hybrid DFT (HSE06) predicts that a Ta substitutional on Sn in chalcopyrite-type ZnSnSb₂ (on 1 of 8 sublattice sites) has a calculated largest eigenvalue gap in the neighborhood of the Fermi level of 0.383 eV, a calculated energy of the lowest unoccupied state relative to the highest occupied state of 0.383 eV, a M_tot per cell of 0.999 μ_B and a max. atomic spin moment m_s of 0.642 μ_B. Measurements on undoped ZnSnSb2 (chalcopyrite, I-42d) find a band gap of 0.4 eV (298 K). DFT (r2SCAN) gives Mg₂Pd₅Au₅ [#12] a unit cell dimension a of 12.01 Å, a lattice constant b of 4.036 Å and a unit cell dimension c of 8.895 Å. DFT (r2SCAN) predicts that a Se substitutional on Te (next to 3 Ge and 3 Sc) in a sheet of ScGeTe₃ (on 1 of 12 sublattice sites) has an electronic DOS in a window of about ±0.4 eV centered on the Fermi energy of 0.404 states/eV per atom. DFT-LDA predicts that Sc₅Pd₄Zn [#123] has an electronic DOS in a window of about ±0.4 eV centered on the Fermi energy of 0.789 states/eV per atom. HISS gives the (110) surface of NbMnIrAl [F-43m] (8.6 Å film) (remark: doubtful) a calculated E_g of 0.4 eV. DFT (PBEsol) predicts that a Pd substitutional on Pt (site 2 of 4) in Pt₉Zn₂Sn [#123] (on 1 of 18 sublattice sites) has an electronic DOS in a window of about ±0.4 eV centered on the Fermi energy of 0.709 states/eV per atom. DFT (r2SCAN) gives a neutral Ta-on-Al antisite defect in YTaAl [#129] (24-site supercell) an electronic DOS in a window of about ±0.4 eV centered on the Fermi energy of 0.851 states/eV per atom. DFT-LDA gives a neutral vacant Sn site in Hf₂ZrSn₂Se₁₀ [#2] (30-site supercell) an electronic DOS in a window of about ±0.4 eV centered on the Fermi energy of 0.433 states/eV per atom. DFT (PBEsol) gives Mn₂Cr₃WB₈ [#5] an electronic DOS in a window of about ±0.4 eV centered on the Fermi energy of 0.609 states/eV per atom, a spin polarization near the Fermi level of -0.48 %, a max. atomic spin moment m_s of 1.423 μ_B and an energy of mixing ΔE_mix (reference states: MnCr₂B₄ and MnW₂B₄, both in space group Immm) of 9.907 meV/atom. DFT (r2SCAN) gives the (010) surface of ZnSe [Pmmn] (6.1 Å film) a conduction band minimum below the vacuum level of 3.6 eV. When ZnSe (cubic, F-43m) is measured, the electron affinity is 4.09 eV. PBEsol+D3(BJ) predicts that a sheet of NaAlP2Se6 has a VBM depth below vacuum of 6.2 eV. hybrid DFT (HSE06) gives a neutral Nb-on-Al antisite defect in Sr₃NbAl₂O₉ [#164] (45-site supercell) an electronic DOS in a window of about ±0.4 eV centered on the Fermi energy of 0.213 states/eV per atom. hybrid DFT (HSE06) gives a Sb substitutional on Sn in GeSi₅C₅Sn [#6] (on 1 of 4 sublattice sites) (remark: doubtful: it includes the strain energy of another functional's geometry) a substitution energy E_sub of 1.2 eV. hybrid DFT (HSE06) predicts that a CoCu₅Al(100) slab [#107] (3.9 Å thick) has an electronic DOS in a window of about ±0.2 eV centered on the Fermi energy of 0.280 states/eV per atom, a spin polarization near the Fermi level of 5.66 % and a max. atomic spin moment m_s of 2.159 μ_B. DFT (PBEsol) gives Ba2InGaBi2 [Pm] an effective mass of electrons of 0.52 m₀. DFT (PBEsol) gives Zr substituting for Nb in Nb3Au [Pm-3n] (1 in 24) an electronic DOS in a window of about ±0.4 eV centered on the Fermi energy of 1.140 states/eV per atom. r2SCAN+SOC gives IrRh₂ [#141] an electronic DOS in a window of about ±0.4 eV centered on the Fermi energy of 1.172 states/eV per atom. DFT-LDA gives a (11-20) film of TlCdInBr6 (about 10 Å thick, with Cl for the outermost Br) a conduction band minimum below the vacuum level of 4.4 eV. DFT (PBEsol) predicts that ordered Ga₀.₅Al₀.₅As₀.₈₇₅Sb₀.₁₂₅ [#8] has a calculated largest eigenvalue gap in the neighborhood of the Fermi level of 0.557 eV and a calculated energy of the lowest unoccupied state relative to the highest occupied state of 0.557 eV. DFT (PBEsol) gives C substituting for P (site 1 of 4) in In2PAs [Cm] (1 in 8) (remark: doubtful: it relaxed to a cell whose proportions differ from the given one's by over 8%) a substitution energy E_sub of 3.2 eV. DFT (r2SCAN) gives a neutral Pt vacancy (site 1 of 4) in Hf2Pt9Bi [P4/mmm] (24-atom cell, from the pure elements) a defect formation enthalpy ΔH_f of 0.3 eV. DFT-LDA gives a Se substitutional on O (next to 3 Cd and 1 Zn) in ordered Cd₀.₅Zn₀.₅O [#160] (on 1 of 16 sublattice sites) (remark: doubtful: it includes the strain energy of another functional's geometry) a substitution energy E_sub of 3.0 eV. DFT (PBEsol) predicts that Hf3MnIr2 [P4/mmm] (remark: without LO-TO splitting) has an ω_max(Γ) of 227 1/cm. DFT (PBEsol) predicts that an ordered Mg₀.₂Cd₀.₈S₀.₆Se₀.₄(112̄0) slab [#160] (4.2 Å thick) has a surface energy σ of 0.4 J/m^2. DFT (r2SCAN) predicts that a Ti₄Ni₂P₃(010) slab [#38] (5.4 Å thick) has a surface energy σ of 2.3 J/m^2. hybrid DFT (HSE06) gives a neutral vanadium-on-Ga antisite defect in VCuGa₂ [#123] (32-site supercell) an electronic DOS in a window of about ±0.4 eV centered on the Fermi energy of 0.265 states/eV per atom. hybrid DFT (HSE06) gives a CsZnInP₂(010) slab [#12] (4.2 Å thick) a VBM depth below vacuum of 4.3 eV. DFT (PBEsol) gives a neutral Mn-on-Ga antisite defect in MnCoGa₂ [#139] (vs. pure elements, 32 atoms/cell) a defect formation enthalpy ΔH_f of 0.4 eV. rVV10 gives a sheet of WMoSeTe3 [Pmn21] (2 layers) (remark: doubtful) a conduction band minimum below the vacuum level of 4.3 eV. DFT (r2SCAN) gives the (010) surface of AuBiO2 [P21/m] (10.9 Å film) a VBM depth below vacuum of 5.2 eV. DFT (PBEsol) gives a neutral Te-on-S antisite defect in SrLaAgS₂Te [#63] (vs. pure elements, 36 atoms/cell) a defect formation enthalpy ΔH_f of 0.9 eV. MS-PBEl predicts that an Au₃Ag₂In₂(100) slab [#12] (11.8 Å thick) has a WF of 4.2 eV.